compound & symmetry & functional & remark & result \\
\hline
monoclinic GdRuO4 & C2/c, monoclinic & HSE06 & - & calculated Eg (direct) 2.25 eV \\
BiInS2 & P21/m & r2SCANh & - & calculated Eg (direct) 0.45 eV; volumetric mass density 6.02 g/cm³; formation energy ΔEcp relative to the most competing phases 21 meV/atom \\
orthorhombic RbAgCO3 & Ibca, orthorhombic & HSE06 & - & calculated Eg (direct) 3.88 eV; calculated fundamental gap including spin–orbit effects 3.87 eV \\
orthorhombic NaOH & - & HSE06 & - & calculated Eg (direct) 4.92 eV \\
tetragonal LaAuO & P4/nmm, tetragonal & HSE06 & - & calculated Eg (direct) 0.86 eV \\
cubic Y2MgTe4 & Fd-3m, cubic & r2SCAN & - & calculated Eg (direct) 1.06 eV \\
hexagonal Nd3CuSnSe7 & P6_3, hexagonal & HSE06 & 4f levels left out & calculated Eg (direct) 2.16 eV \\
monoclinic Ag2CdSnSe3S & Cm, monoclinic & HSE06 & - & calculated Eg (direct) 0.82 eV \\